Simulation summary

1. Po₃Zr [P2₁/m]: r2SCAN+D4 bulk modulus K 32 GPa
2. CoIr3 [Pm-3m]: r2SCAN Wulff-averaged surface energy 2.48 J m⁻², flatness of the equilibrium crystal shape 1, degree of elongation of the equilibrium particle shape 1, sphericity (Wulff construction) 0.93, energy of formation of a 5 nm nanocrystal 0.314 eV/atom
3. (210)-oriented CoPV surface [Pnma], slab: large: RPBE C adsorption energy (RPBE) 2.29 eV
4. Cu3Se2 [P-421m], (301) surface, slab: large: r2SCAN meta-GGA (r2SCAN) adsorption energy for *H 0.20 eV, r²SCAN adsorption energy of CO -0.80 eV, difference in adsorption energy (H minus CO) at the r2SCAN level 1.00 eV
5. (001)-oriented AlCoFe₄ surface [P4/mmm]: r2SCAN specific surface energy 2.04 J m⁻²
6. (112̄0)-oriented F₃O₃TcZn surface [R3]: HSE06, as a correction to r2SCAN+rVV10 ionisation energy calculated with HSE06 10.07 eV, hybrid-functional (HSE06) electron affinity at the most stable facet 6.17 eV
7. CHgSc₃ [Pm3̄m]: r2SCAN largest atomic magnetic moment 0.08 μ_B, spontaneous magnetization 0.08 T, magnitude of the spin polarization at the Fermi level 58 %, energy gain of the FM state over the most stable alternative spin configuration 5 meV per magnetic atom
8. B₁₆MnRe₇ [P6̄m2]: r2SCAN computed band gap Eg 0.00 eV
9. Ba₄O₁₀Sb₃ [Cm]: r2SCAN net magnetization 0.00 μ_B/atom
10. ZnBeS2 [F-43m], (110) surface: r2SCAN specific surface energy 0.53 J m⁻²
11. Mn2CrSbO6 [P21]: r2SCAN+U shear modulus μ 62 GPa, Young's modulus 164 GPa
12. O₁₉Sb₆Sr₄ [I23]: HSE06 computed minimum direct band gap 3.43 eV
13. MS2-LiB [P63/mmc]: r2SCAN+rVV10 average volume per atom 11.1 Å^3/atom
14. Si₃Te₄ [R3̄m]: r2SCAN+rVV10 shear modulus μ 20 GPa, Young's modulus 53 GPa
15. (101)-oriented In₂NSr₄ surface [I4₁/amd]: r2SCAN specific surface energy 0.62 J m⁻²
16. kravtsovite (Ag₂PdS), (530) facet: r2SCAN WF 4.37 eV
17. Rb2MnTeO6 [P-3m1]: r2SCAN+U computed minimum direct band gap 2.54 eV
18. Hf₂OsTa [Fm3̄m]: r2SCAN bulk modulus K 168 GPa
19. monoclinic Lu2O3 [C2/m], interstitial H: r2SCAN binding energy of a single interstitial H atom -2.37 eV, effective volume of one added hydrogen atom 1.6 Å³, M_tot(host cell + one H atom) − M_tot(host cell) 1 μ_B
20. CsGa₂Sn₂Zr₄ [Cmmm]: r2SCAN average volume per atom 25.5 Å^3/atom
21. MnFeNi4Rh2 [P4mm], neutral Fe vacancy, Fe-rich: r2SCAN E_f 2.64 eV
22. Hf₃Sc₁₄Zn₃₁ [P3m1]: r2SCAN (remark: the magnetic order is undecided) largest atomic magnetic moment 0.13 μ_B, spontaneous magnetization 0.02 T, magnitude of the spin polarization at the Fermi level 1 %
23. C-type Gd₂O₃: r2SCAN+U ΔSCF, scaled to measurement estimated energy of the first Ce³⁺ 4f–5d absorption band 2.41 eV
24. Na₄O₅Pt [I4/m]: r2SCAN (remark: the crystal is unstable) reaction energy for O₂ evolution -0.52 eV per molecule
25. NiCuGe [P63/mmc], (10-12) surface, no spin: r2SCAN specific surface energy 1.10 J m⁻²
26. F₆SnZn [R3̄]: r2SCAN+rVV10 theoretical density 4.89 g/cm3, energy relative to the most stable decomposition products -73 meV/atom, cohesive energy 4.03 eV/atom
27. BiMgO₆Ta [P4₂nm]: r2SCAN theoretical density 7.79 g/cm3, cohesive energy 5.46 eV/atom
28. N₁₂Sc₃W₂Zr₇ [C2/m], compare: mixture: BEEF-vdW BEEF-vdW formation energy -1.450 eV/atom, BEEF-vdW ensemble spread in E_form 0.232 eV/atom, uncertainty in the energy above the competing-phase mixture 33 meV/atom, fraction of ensemble samples in which its formation from the competing phases is energetically favourable 3 %
29. Ta12N12H [P-6m2], no spin: r2SCAN average volume per atom 10.4 Å^3/atom
30. NdSbSiO6 [P312]: r2SCAN theoretical density 5.85 g/cm3, energy relative to the most stable decomposition products 46 meV/atom
31. IrK₃O₅ [P1]: r2SCAN net magnetization 0.00 μ_B/atom
32. ZrGeSi [Cmcm], (021) surface: r2SCAN specific surface energy 1.23 J m⁻²